Computed values

r2SCAN predicts that Sc2O2S (P-3m1) has an ε_inf of 5.82, a lowest optical phonon frequency ω_opt(Γ) of 197 cm-1 and a highest Γ-point phonon frequency including LO–TO splitting of 627 cm-1.

AMSET without the carriers' screening of phonons (r²SCAN's bands fitted to HSE06's, with spin-orbit coupling) gives SrGeOSe2 (No. 19) an electron mobility at 900 K (AMSET) of 6 cm² V⁻¹ s⁻¹, an AMSET power factor at 900 K and optimal electron doping of 1.2 μW/(cm K²), an AMSET thermopower at n = 10¹⁹ cm⁻³ and T = 900 K of -302 uV/K, a peak dimensionless figure of merit for electron carriers at 900 K with an assumed phonon thermal conductivity κph of 0.10, a μe (AMSET, 900 K, second-best axis) of 6 cm² V⁻¹ s⁻¹ and an electron POP scattering rate at 900 K (undoped crystal) of 585.8 per ps.

r2SCAN predicts that KGe2N3 (No. 36) has a ρ of 4.80 g/cm³, an energy relative to the most stable decomposition products of -69 meV atom⁻¹ and a cohesive energy Ec of 4.09 eV per atom.

r²SCAN+rVV10 predicts that thallous iodide (TlI) (No. 225) has a bulk elastic modulus of 18 GPa. As measured, TlI (Cmcm) has a bulk modulus of 17.1 GPa.

HSE06 predicts that Sr2CuF6 (No. 64) (remark: without scattering by spins) has an aa component of the lattice thermal conductivity tensor at 300 K (phonon Boltzmann equation, DFT-HSE06) of 2.43 W m-1 K-1, a lattice thermal conductivity along the b axis at 300 K from the Boltzmann transport equation with HSE06 of 2.67 W m-1 K-1, a κL,c (300 K, BTE, HSE06) of 2.53 W m-1 K-1, a directionally averaged lattice thermal conductivity κL of the isotopically pure crystal at 300 K from the HSE06 phonon BTE of 2.54 W m-1 K-1 and a κL along the highest-κL direction (BTE, HSE06, 300 K) of 2.67 W m-1 K-1.

HSE06 predicts that CuCd2GaTe4 (I-4) has a calculated Eg^dir of 1.26 eV, a ρ of 5.77 g/cm³ and an energy relative to the most stable decomposition products of 12 meV atom⁻¹.

Boltzmann equation in the hybrid HSE06 predicts that forsterite (dimagnesium silicate) (No. 62) has a κC/(κP + κC) at 300 K (phonon BTE, HSE06) of 5.66 %, a κL,max/κL,min at 300 K (HSE06, BTE) of 2.17, a κL along the lowest-κL direction (HSE06, 300 K) of 5.60 W m-1 K-1, a phonon ⟨Γ/ω⟩ at 300 K (HSE06, BTE) of 1.36 % and an average lattice thermal conductivity at 300 K from the Boltzmann transport equation (HSE06) of 9.47 W m-1 K-1. Measurements on Mg2SiO4 (Pnma) find a thermal conductivity of 5.06 W/(m K) (forsterite).

r2SCAN gives Ti3MoB4 (Pm) a V/N of 10.4 Å^3/atom.